First-principles data

trigonal GaB2As3 [P3m1] was studied in DFT (r2SCAN), where its lowest optical phonon frequency at Γ (imaginary shown as negative) equals 78.60 1/cm.